Simulation summary

Q: What does HISS+SOC give for Al4 Nb1 Zr1 [P6/mmm, No. 191] (remark: doubtful: the cell and its end members may not have kept one structure)?
A: The energy of mixing from NbAl2 and ZrAl2 in the P6/mmm structure is 47.22 meV/atom.